{"compound": "tetragonal Ce2O2Te (cerium oxytelluride)", "space_group": "No. 139", "system": "(001) surface plane", "method": "r2SCAN meta-GGA", "remark": "may be polar", "γ_surf [J m-2]": 1.3}
{"compound": "orthorhombic PbZrF6 (lead hexafluorozirconate)", "space_group": "No. 67", "system": "(112) surface plane", "method": "r2SCAN meta-GGA", "remark": "perhaps lowered by a distortion", "γ_surf [J m-2]": 0.4}
{"compound": "orthorhombic CaLu2O4", "space_group": "No. 63", "system": "(131) surface plane", "method": "r2SCAN meta-GGA", "γ_surf [J m-2]": 1.3}
{"compound": "rhombohedral LuW7S16", "space_group": "No. 160", "system": "(001) surface plane", "method": "r2SCAN+rVV10", "γ_surf [J m-2]": 0.2}
{"compound": "monoclinic BaIrO3 (barium iridate)", "space_group": "No. 15", "system": "(021) surface plane", "method": "r2SCAN meta-GGA", "γ_surf [J m-2]": 0.9}
{"compound": "hexagonal HfZr3", "space_group": "No. 194", "system": "(20-21) surface plane", "method": "r2SCAN meta-GGA", "γ_surf [J m-2]": 1.8}
{"compound": "tetragonal ScVSi", "space_group": "No. 129", "system": "(001) surface plane", "method": "r2SCAN+rVV10", "γ_surf [J m-2]": 1.3}
{"compound": "monoclinic Na2ZnGeO4", "space_group": "No. 7", "system": "(010) surface plane", "method": "r2SCAN+rVV10", "γ_surf [J m-2]": 0.7}
{"compound": "orthorhombic EuH2 (europium(II) hydride)", "space_group": "No. 62", "system": "(112) surface plane", "method": "r2SCAN meta-GGA", "γ_surf [J m-2]": 0.8}
{"compound": "orthorhombic V2C (divanadium carbide)", "space_group": "No. 60", "system": "(110) surface plane", "method": "DFT-LDA", "γ_surf [J m-2]": 3.6}
{"compound": "orthorhombic SrNbO3", "space_group": "No. 62", "system": "(111) surface plane", "method": "r2SCAN meta-GGA", "γ_surf [J m-2]": 1.5}
{"compound": "orthorhombic Y3CrC3", "space_group": "No. 63", "system": "(001) surface plane", "method": "r2SCAN+rVV10", "γ_surf [J m-2]": 1.5}